DFT results

Formula  System  Functional  Remark  Infrared band strength per cell for out-of-plane polarisation [km/mol]
bare Ru(0001)  band of the antisymmetric deformation of CH3 bonded to Si (mixed with the antisymmetric deformation of CH3 bonded to Ru and Si; 2 modes per cell) at the reacting site before the step SiMe3* → SiMe2* + Me* (earlier: SiMe3(NMe2) dissociates at its bond to NMe2), 1.0 nm² cell  r2SCAN+rVV10  not checked against measurements  0.2